DFT results

- the reaction RuO(chd)* → Ru(chd)* + O* on Ru(10-15), chd: 1,3-cyclohexadiene: harmonic transition-state theory on rev-vdW-DF2 (remark: this method missed its lab check on barriers) log10 of the forward rate constant in s⁻¹ (200 °C) 6.4, log10 of the forward rate constant in s⁻¹ (300 °C) 7.7, log10 of the forward rate constant in s⁻¹ (400 °C) 8.7, log10 of the backward rate constant in s⁻¹ (300 °C, per site at unit coverages) 3.2
- surface step AlI₂* + CoCl₂* → AlClI₂* + CoCl* on the Al/Co-terminated (110) face of CoAl: harmonic transition-state theory on r2SCAN+rVV10//rev-vdW-DF2 (remark: the same calculation in rev-vdW-DF2 missed its lab check on barriers; a bond is so stretched that an adsorbate may be little more than its pieces; the energy of spin polarization is rev-vdW-DF2's; close to its periodic image, so may depend on the cell's size; may be too high, as its change with spin is borrowed; only an estimate, as no saddle converged; the slab's lower magnetic state isn't used; further bonds break past the saddle) log10 of the forward rate constant in s⁻¹ (200 °C, per site at unit coverages) 12.7, log10 of the forward rate constant in s⁻¹ (300 °C, per site at unit coverages) 12.7, log10 of the forward rate constant in s⁻¹ (400 °C, per site at unit coverages) 12.7